Computed values

Compound & Space group & Case & Functional & Remark & Shortest distance between two atoms [Å] \\
\hline
monoclinic Hg5BeTe6 & Cm & - & r²SCAN & - & 2.490 \\
Ca3IrSn3 & C2/m & - & r²SCAN & - & 2.646 \\
La2ZnIrO6 & P21/c & - & HSE06 & - & 1.986 \\
In6PSb5 & C2 & - & r²SCAN & - & 2.594 \\
monoclinic ThNa2K2O4 & C2/m & - & HSE06 & - & 2.279 \\
monoclinic Sr2ZnNBi & P2_1/m & - & HSE06 & - & 1.901 \\
tetragonal Ir2Hf2Ca(100) surface & I4/mmm & 6.6 Å film & r²SCAN & doubtful & 2.522 \\
Ca2Ru3O8 & C2/m & - & r²SCAN & - & 1.940 \\
monoclinic AgBaSbSe3 & P2_1/m & - & PBEsol & - & 2.680 \\
monoclinic Sn2SrCs2Se4 & C2/m & - & HSE06 & - & 2.625 \\
CaV2O6 & C2/c & - & HSE06 & - & 1.620 \\
monoclinic AlIn2BSb4 & Cm & - & r²SCAN & - & 2.284 \\
monoclinic Ag2B2SSe3 & C2 & - & HSE06 & - & 1.921 \\
monoclinic Fe3Mn2 & C2/m & - & PBEsol & - & 2.384 \\
monoclinic AlInPSb & Cc & - & HSE06 & - & 2.390 \\
monoclinic VK2Br6 & C2/m & - & HSE06 & - & 2.432 \\
monoclinic GaPtLa2 & P2_1/m & - & r²SCAN & - & 2.846 \\
rhombohedral ZnNi4(10-11) surface & R-3m & 4.3 Å film & r²SCAN & doubtful: the cells may differ in a second way, such as a distortion that only some of them made, so their differences needn't come from the stated change & 2.312 \\
Cs2AuCdO & P21/m & - & r²SCAN & - & 2.100 \\
monoclinic V2NiO6 & C2/c & - & HSE06 & - & 1.625 \\
AgCu2Al4 & I4mm & (100) surface, 5.5 Å film & PBEsol & - & 2.383 \\
Rb2VF2Cl4 & C2/m & - & HSE06 & - & 1.767 \\
monoclinic InZn2Y8 & C2/m & - & r²SCAN & - & 2.971 \\
monoclinic AlIn2P3 & Cm & - & HSE06 & - & 2.372 \\